Computed values

G₀W₀@r2SCAN run on RaSiO₃ in P1̄, #2 finished: theoretical minimum direct gap minus fundamental gap from G0W0, excluding exciton binding = 0.00 eV
G₀W₀@r2SCAN run on beta-La2WO6 in P212121 finished: theoretical minimum direct gap minus fundamental gap from G0W0, excluding exciton binding = 0.05 eV
G₀W₀@r2SCAN run on CaB2C2 in I4/mcm finished: theoretical minimum direct gap minus fundamental gap from G0W0, excluding exciton binding = 0.59 eV
G₀W₀@r2SCAN run on Cs2Hg3I8 in Cm finished: theoretical minimum direct gap minus fundamental gap from G0W0, excluding exciton binding = 0.00 eV
G₀W₀@r2SCAN run on LiBC₄N₄ in P4̄3m, #215 finished: theoretical minimum direct gap minus fundamental gap from G0W0, excluding exciton binding = 0.12 eV
G₀W₀@r2SCAN run on YBO₃ in Pnma, #62 finished: theoretical minimum direct gap minus fundamental gap from G0W0, excluding exciton binding = 0.02 eV
G₀W₀@r2SCAN run on α-LiAlO2 in R-3m finished: theoretical minimum direct gap minus fundamental gap from G0W0, excluding exciton binding = 0.11 eV
G₀W₀@r2SCAN run on Li₄SnSe₄ in Pnma, #62 finished: theoretical minimum direct gap minus fundamental gap from G0W0, excluding exciton binding = 0.05 eV
G₀W₀@r2SCAN run on CsPO₃ in P2₁/c, #14 finished: theoretical minimum direct gap minus fundamental gap from G0W0, excluding exciton binding = 0.00 eV
G₀W₀@r2SCAN run on alpha-GaPO₄ in P3₁21, #152 finished: theoretical minimum direct gap minus fundamental gap from G0W0, excluding exciton binding = 0.14 eV
G₀W₀@r2SCAN run on Al₂SiTe in I4̄2d, #122 finished: theoretical minimum direct gap minus fundamental gap from G0W0, excluding exciton binding = 0.00 eV
G₀W₀@r2SCAN run on Zn3BeS4 in R3m finished: theoretical minimum direct gap minus fundamental gap from G0W0, excluding exciton binding = 0.00 eV
G₀W₀@r2SCAN run on InAlO₃ in P6₃/mmc, #194 finished: theoretical minimum direct gap minus fundamental gap from G0W0, excluding exciton binding = 0.43 eV
G₀W₀@r2SCAN run on SrIn₂P₂ in P6₃/mmc, #194 finished: theoretical minimum direct gap minus fundamental gap from G0W0, excluding exciton binding = 0.00 eV
G₀W₀@r2SCAN run on SrWN₃ in P1, #1 finished: theoretical minimum direct gap minus fundamental gap from G0W0, excluding exciton binding = 0.22 eV
G₀W₀@r2SCAN run on Ba₂SrThTe₇ in Imm2, #44 finished: theoretical minimum direct gap minus fundamental gap from G0W0, excluding exciton binding = 0.00 eV
G₀W₀@r2SCAN run on CdZnS2 in P-4m2 finished: theoretical minimum direct gap minus fundamental gap from G0W0, excluding exciton binding = 0.00 eV
G₀W₀@r2SCAN run on Ca₃Al₂Ge₃O₁₂ garnet finished: theoretical minimum direct gap minus fundamental gap from G0W0, excluding exciton binding = 0.00 eV
G₀W₀@r2SCAN run on Zn2SnS4 in I-42m finished: theoretical minimum direct gap minus fundamental gap from G0W0, excluding exciton binding = 0.00 eV
G₀W₀@r2SCAN run on MgSiO₃ in P1̄, #2 finished: theoretical minimum direct gap minus fundamental gap from G0W0, excluding exciton binding = 0.03 eV
G₀W₀@r2SCAN run on cubic BaSnO₃ in Pm3̄m, #221 finished: theoretical minimum direct gap minus fundamental gap from G0W0, excluding exciton binding = 0.46 eV
G₀W₀@r2SCAN run on Ca2ZrTiGe2O10 in P-1 finished: theoretical minimum direct gap minus fundamental gap from G0W0, excluding exciton binding = 0.09 eV
G₀W₀@r2SCAN run on olivine-type CaMgGeO₄ finished: theoretical minimum direct gap minus fundamental gap from G0W0, excluding exciton binding = 0.02 eV
G₀W₀@r2SCAN run on Cd₂WMoO₈ in I4̄, #82 finished: theoretical minimum direct gap minus fundamental gap from G0W0, excluding exciton binding = 0.05 eV
G₀W₀@r2SCAN run on Tl2B2Se7 in C2/c finished: theoretical minimum direct gap minus fundamental gap from G0W0, excluding exciton binding = 0.09 eV
G₀W₀@r2SCAN run on double perovskite Ba₂ScNbO₆ finished: theoretical minimum direct gap minus fundamental gap from G0W0, excluding exciton binding = 0.00 eV
G₀W₀@r2SCAN run on Mg₂CdSe₃ in Cc, #9 finished: theoretical minimum direct gap minus fundamental gap from G0W0, excluding exciton binding = 0.00 eV
G₀W₀@r2SCAN run on CsSnSbTe₃ in P2₁/m, #11 finished: theoretical minimum direct gap minus fundamental gap from G0W0, excluding exciton binding = 0.04 eV
G₀W₀@r2SCAN run on InTeSe in P2₁/c, #14 finished: theoretical minimum direct gap minus fundamental gap from G0W0, excluding exciton binding = 0.14 eV
G₀W₀@r2SCAN run on AgMg₂GaS₄ in I4̄2m, #121 finished: theoretical minimum direct gap minus fundamental gap from G0W0, excluding exciton binding = 0.09 eV
G₀W₀@r2SCAN run on scheelite-type SrMoO₄ in I4₁/a, #88 finished: theoretical minimum direct gap minus fundamental gap from G0W0, excluding exciton binding = 0.00 eV
G₀W₀@r2SCAN run on RbAlBr₆ in P1, #1 finished: theoretical minimum direct gap minus fundamental gap from G0W0, excluding exciton binding = 0.05 eV